We ran MN12-SX on 2H-WTe2 (P63/mmc) (+0.75% uniaxial strain along [11-20]) (remark: doubtful) and found that its photon energy at which the absorption coefficient reaches 10 μm⁻¹ is 1.649 eV.